ωB97M-V//ωB97X-D3(BJ) gives the CCl + Cl channel of gas-phase CCl2 dissociation (remark: not checked against measurements) a BDE at 0 K of 3.36 eV.
B2GP-PLYP-D3(BJ)//ωB97X-D3(BJ) gives the gas-phase atomization of LuBr to Lu + Br (remark: not checked against measurements; includes a large, rough spin-orbit shift; an atom's spin-orbit lowering may be too small) a BDE at 0 K of 5.06 eV.
PBE0-D3(BJ)//ωB97X-D3(BJ) gives the gas-phase dissociation Si(CH2tBu)Cl3 → SiCl3 + CH2tBu (remark: not checked against measurements) a BDE at 0 K of 3.70 eV.
ωB97M-V//ωB97X-D3(BJ) gives the gas-phase dissociation AlMe3(PMe3) → AlMe2(PMe3) + CH3 (remark: not checked against measurements) a BDE at 0 K of 3.69 eV.
PBE0-D3(BJ)//ωB97X-D3(BJ) gives the AsOCl + O channel of gas-phase AsO2Cl dissociation (remark: not checked against measurements) a BDE at 0 K of 2.75 eV.
ωB97M-V//ωB97X-D3(BJ) predicts that the gas-phase dissociation SnF3Cl → SnF2Cl + F (remark: not checked against measurements) has a BDE at 0 K of 4.56 eV.
ωB97M-V//ωB97X-D3(BJ) predicts that the gas-phase dissociation AsH(vinyl) → AsH + C2H3 (remark: not checked against measurements) has a BDE at 0 K of 3.02 eV.
PBE0-D3(BJ)//ωB97X-D3(BJ) gives the gas-phase dissociation Al(NMe2)3 → Al(NMe2)2 + NMe2 (remark: not checked against measurements) a BDE at 0 K of 3.74 eV.
CCSD(T)//ωB97X-D3(BJ) predicts that the CFCl + I channel of gas-phase CFClI dissociation (remark: not checked against measurements) has a BDE at 0 K of 1.15 eV.
B2GP-PLYP-D3(BJ)//ωB97X-D3(BJ) predicts that gas-phase Pd(PF3)2 fragmentation yielding Pd(PF3) and PF3 (remark: not checked against measurements) has a BDE at 0 K of 1.38 eV.
PBE0-D3(BJ)//ωB97X-D3(BJ) predicts that the gas-phase dissociation Cu(hfac)(vtms) → Cu(hfac) + SiMe3(vinyl) (hfac: hexafluoroacetylacetonato, vtms: vinyltrimethylsilane) (remark: not checked against measurements) has a BDE at 0 K of 1.90 eV.
CCSD(T)//ωB97X-D3(BJ) gives the gas-phase dissociation SrH2 → SrH + H (remark: not checked against measurements) a BDE at 0 K of 2.38 eV.
PBE0-D3(BJ)//ωB97X-D3(BJ) gives the gas-phase dissociation Ni(CO)2(py) → Ni(CO)2 + pyridine (py: pyridine) (remark: not checked against measurements) a BDE at 0 K of 1.08 eV.
r2SCAN-D4//ωB97X-D3(BJ) gives the WH2 + O channel of gas-phase W(O)H2 dissociation (remark: not checked against measurements) a BDE at 0 K of 7.66 eV.
PBE0-D3(BJ)//ωB97X-D3(BJ) gives the MoO2 + I channel of gas-phase MoO2I dissociation (remark: not checked against measurements) a BDE at 0 K of 3.20 eV.
ωB97M-V//ωB97X-D3(BJ) predicts that the gas-phase dissociation Ru(EtCp)Me(CO) → RuMe(CO) + EtCp (remark: not checked against measurements) has a BDE at 0 K of 3.83 eV.
B2GP-PLYP-D3(BJ)//ωB97X-D3(BJ) gives the gas-phase dissociation MoMe(CO)2 → MoMe(CO) + CO (remark: not checked against measurements) a BDE at 0 K of 2.07 eV.
r2SCAN-D4//ωB97X-D3(BJ) predicts that the gas-phase dissociation Ta(SiMe3)Cl4 → TaCl4 + SiMe3 (remark: not checked against measurements) has a BDE at 0 K of 1.99 eV.
PBE0-D3(BJ)//ωB97X-D3(BJ) gives the gas-phase dissociation BCl2(dmp) → BCl2 + dmp (dmp: 3-dimethylaminopropyl) (remark: not checked against measurements) a BDE at 0 K of 5.24 eV.
CCSD(T)//ωB97X-D3(BJ) predicts that the gas-phase dissociation Si(NHMe) → Si + NHMe (remark: not checked against measurements) has a BDE at 0 K of 4.15 eV.
ωB97M-V//ωB97X-D3(BJ) gives the gas-phase dissociation Ni(C2H4)(CO)3 → Ni(C2H4)(CO)2 + CO (remark: not checked against measurements) a BDE at 0 K of 0.55 eV.
PBE0-D3(BJ)//ωB97X-D3(BJ) predicts that gas-phase SiF3(SH) fragmentation yielding SiF3 and SH (remark: not checked against measurements) has a BDE at 0 K of 4.03 eV.
B2GP-PLYP-D3(BJ)//ωB97X-D3(BJ) predicts that the gas-phase dissociation Zn(NEt2) → Zn + NEt2 (remark: not checked against measurements) has a BDE at 0 K of 0.50 eV.
CCSD(T)//ωB97X-D3(BJ) predicts that the gas-phase dissociation TeHPh → TePh + H (remark: not checked against measurements) has a BDE at 0 K of 2.65 eV.
ωB97M-V//ωB97X-D3(BJ) predicts that the AsOF2 + F channel of gas-phase AsOF3 dissociation (remark: not checked against measurements; unsure, as CCSD(T) disagrees) has a BDE at 0 K of 4.25 eV.
r2SCAN-D4//ωB97X-D3(BJ) predicts that gas-phase GeH(OH)3 fragmentation yielding GeH(OH)2 and OH (remark: not checked against measurements) has a BDE at 0 K of 4.30 eV.
CCSD(T)//ωB97X-D3(BJ) gives the SiFBr + Br channel of gas-phase SiFBr2 dissociation (remark: not checked against measurements) a BDE at 0 K of 2.00 eV.
B2GP-PLYP-D3(BJ)//ωB97X-D3(BJ) gives the gas-phase dimer dissociation [InI3]2 → 2 InI3 (remark: not checked against measurements) a BDE at 0 K of 1.26 eV.
B2GP-PLYP-D3(BJ)//ωB97X-D3(BJ) predicts that the MoCl2 + O channel of gas-phase MoOCl2 dissociation (remark: not checked against measurements) has a BDE at 0 K of 6.89 eV.
B2GP-PLYP-D3(BJ)//ωB97X-D3(BJ) gives the gas-phase dissociation ZnFI → ZnI + F (remark: not checked against measurements) a BDE at 0 K of 5.05 eV.
r2SCAN-D4//ωB97X-D3(BJ) predicts that the gas-phase dissociation Et2O → CH3CHOCH2CH3 + H (parent molecule: diethyl ether) (remark: not checked against measurements) has a BDE at 0 K of 3.77 eV.
PBE0-D3(BJ)//ωB97X-D3(BJ) predicts that the gas-phase dissociation InMe3(py) → InMe3 + pyridine (py: pyridine) (remark: not checked against measurements) has a BDE at 0 K of 0.70 eV.